Calculated properties

HSE06+D3 gives In<sub>4</sub>SnSe<sub>4</sub> (Pa-3) a formation energy per atom of -0.56 eV/atom.

r2SCAN predicts that Ga<sub>2</sub>AlP<sub>3</sub> (I-4m2) has a K<sub>0</sub> of 89 GPa.

r2SCAN gives the (221) surface of L12 TiRh<sub>3</sub> a surface formation energy of 2.52 J/m2.

r2SCAN predicts that the (100) surface of Mg8HgBe7Te16 (I-4) has a surface formation energy of 0.36 J/m2.

r²SCAN+rVV10 gives LaCrSb3 (Pbcm) a shear modulus G of 35 GPa and an elastic modulus of 90 GPa.

r²SCAN0 predicts that Y<sub>16</sub>FeW<sub>7</sub>O<sub>48</sub> (P1) (remark: the magnetic order is undecided) has a net spin moment of 0.06 μB/atom.

r²SCAN+rVV10 gives LiTaWO<sub>6</sub> (P-42<sub>1</sub>m) a ρ<sub>calc</sub> of 7.74 g/cm^3, an energy above the lowest-energy combination of other phases of -13 meV per atom and a cohesive energy (E<sub>coh</sub>) of 6.65 eV/atom.

r2SCAN predicts that SrTi(BO<sub>3</sub>)<sub>2</sub> (R-3) has a K<sub>0</sub> of 120 GPa.